Compound  Space group  System  Functional  Remark  Result
clean amorphous InGaZnO4 surface  -  surface Zn atom (bonded to 3 O, and to N of the adsorbate; 1.2 Å below the adsorbate-free surface's top heavy atom) beside reacted Ti(NMe2)4 (split into C6H18N3Ti (on O and Zn) and C2H6N (on Ga)), coverage 0.86 per nm²  r2SCAN on r2SCAN+rVV10 geometries  one small patch, and a learned potential made the glass; other products may be lower  Bader charge of Zn (ground state) 1.24 e; Bader charge of Zn (with the core hole, counting its charge) 1.81 e
ZnO  -  substitutional In impurity at the Zn site complexed with a substitutional N impurity at the O site (In_{Zn}–N_{O}), charge 0  r2SCAN  -  Bader charge of Zn (mean over 3 atoms 2.4 Å from the defect's centre) 1.21 e; Bader charge of O (mean over 3 atoms 2.6 Å from the defect's centre) -1.27 e; Bader charge of O (mean over 4 atoms 3.4 Å from the defect's centre) -1.27 e; Bader charge of O (mean over 3 atoms 4.0 Å from the defect's centre) -1.27 e; Bader charge of Zn (one atom 4.1 Å from the defect's centre) 1.28 e; Bader charge of O (one atom 4.3 Å from the defect's centre) -1.28 e
excess Zn atom dissolved in fluorosilicate glass (SiOF) at 7% F  -  charge +2, mean over cells' lowest sites  r2SCAN  the glass is a bond-switching model  Bader charge of Zn 1.44 e; net spin moment 0 μB
Zn adatom on free-standing 1L 1H-MoS2 with a V_Mo + 3V_S defect complex of adjacent sites, cut from the upper face  -  where it lands from above  r2SCAN+rVV10  -  Bader charge of Zn 0.61 e; Hirshfeld moment of Zn 0.00 μB; net spin moment 0 μB; shortest Zn-S distance 2.26 Å; shortest Zn-Mo distance 2.82 Å
NiSi  Pnma, orthorhombic  Zn diffusion by exchange with a vacancy, on Si's site, paired with a vacancy of Si, axes b < a < c  r2SCAN  -  Bader charge of Zn (in the lowest state) 0.35 e; magnetic moment of Zn (in the lowest state) 0.0 μB; relaxation volume (in the lowest state) -4.5 Å³; shortest Zn-Ni distance (in the lowest state) 2.40 Å; shortest Zn-Si distance (in the lowest state) 2.64 Å
extra Zn atom in densified amorphous SiO2  -  charge 0, mean over cells  r2SCAN  the glass is a bond-switching model  Bader charge of Zn (at the start of migration) 0.47 e; net spin moment (at the start of migration) 0 μB; distance from Zn to its nearest atom (at the start of migration) 2.47 Å; strain energy of the glass (at the start of migration) 2.78 eV